Computed values

compound & case & method & closest ruthenium–nitrogen distance, charge state +2 [Å] & Δr(Ru) from the lattice site, q = +2 [Å] & closest ruthenium–nitrogen distance, charge state +1 [Å] & Δr(Ru) from the lattice site, q = +1 [Å] & closest ruthenium–nitrogen distance, charge state 0 [Å] & Δr(Ru) from the lattice site, q = 0 [Å] \\
\hline
cubic BN & ruthenium-for-boron substitution & DD-RSH-CAM & 1.79 & 0.03 & 1.82 & 0.02 & 1.85 & 0.10 \\